DFT results

Within r²SCAN+rVV10, C2H2 on the (0001) face of low-quartz SiO2 bearing 9.7 geminal silanol groups per nm² (adsorbed without dissociation, 0.70/nm²) is found to have a vacuum-level change caused by the adsorbate of -0.03 eV. aqueous [Ir(OH)(H2O)5]²⁺ (octahedral, singlet) was studied in B3LYP-D4/C-PCM with no outer waters, where its O–H bond length of the H with the most positive partial charge equals 0.975 Å, its zero-point energy equals 375.2 kJ/mol and its CN_Ir equals 6. Within r²SCAN on r²SCAN+rVV10 geometries, a C atom (in C7H9Ru; bonded to H, 2 C and Ru; one of 4 alike) of the adsorbed product of the step O-H* + Ru(EtCp)2 → O-Ru(EtCp)* + EtCpH on α-Al2O3 (0001) (hydroxylated, bridging OH: 15.3 nm⁻²) (surface coverage 0.73 nm⁻²) (remark: the product may have lower forms) is found to have a Bader effective charge of carbon in the ground state of -0.13 e, a C Bader charge (core-hole state, incl. hole charge) of -1.18 e, a gain in QTAIM electron population of the adsorbate due to the core hole (exaggerates the charge transfer) of 0.22 and a spread of the C 1s initial-state shifts across like atoms (highest minus lowest) of 0.32 eV. a single Mo adatom on Ta(110) with Mg in a quarter of its top layer was studied in DFT-PBEsol (remark: not checked against measurements; a lower route may have been missed; the adatom is metastable, as it's lower once it enters or rearranges the surface; the added element's arrangement is assumed), where its minimum activation energy for surface diffusion by hopping equals 1.698 eV and its exchange-mechanism migration barrier of the adatom at the surface equals 1.147 eV.